InGaZnO₄ in the amorphous phase, O atom (bonded to 4 Zn; 2.89 Å from the defect) at an O vacancy (charge 0; the missing O was bonded to 1 Ga and 2 Zn; nearest metals Zn at 1.6 Å, Ga at 1.7 Å, Zn at 1.8 Å, Zn at 2.7 Å and Zn at 3.3 Å) by r2SCAN meta-GGA (remark: such values missed their lab check; a learned potential made the glass) → ¹⁷O quadrupole coupling C_Q (eQV_zz/h) -1.46 MHz, asymmetry parameter of the nuclear quadrupole interaction 0.14